Crystal; Space group; Case; Method; Remark; Result
antiperovskite La3InN; No. 221; -; r2SCAN; -; ρ(300 K) 41 μΩ-cm
Ga2BP3; No. 156; -; r2SCAN; doubtful; CBM effective mass 0.25 mₑ
β-brass (CuZn); No. 221; (111)-plane biaxial strain: +1%; PBE; -; "basal-plane resistivity scaling figure of merit (ρ0λ) 7.360 10⁻¹⁶ Ω m²; ρλ along the c-axis 7.273 10⁻¹⁶ Ω m²; energy relative to the unstrained structure 1.691 meV atom⁻¹; mean in-plane stress σ∥ (positive = tensile) 2.222 GPa"
Li2CuSn; No. 216; -; LDA; -; "DOS near EF (about ±0.2 eV) 0.245 states/eV per atom; mean Fermi velocity ⟨vF⟩ 10.29 10⁵ m/s"